a-InGaZnO<sub>4</sub> obtained at a quenching rate of 3 K ps⁻¹, O atom (bonded to 2 In and 1 Ga; 3.99 Å from the defect) at an O vacancy holding one H (charge -1; as H on metal; the missing O was bonded to 1 In, 1 Ga and 2 Zn; nearest metals Ga at 1.2 Å, Ga at 1.7 Å, Ga at 2.8 Å, Zn at 3.0 Å and In at 3.3 Å)
functional: LAK on r²SCAN geometries
remark: such values missed their lab check; a learned potential made the glass; it may ionize in a larger cell; metals trap two of the electrons, and in HSE06 such forms are almost never as stable as charge +1
quadrupole coupling C_Q of ¹⁷O: 4.35 MHz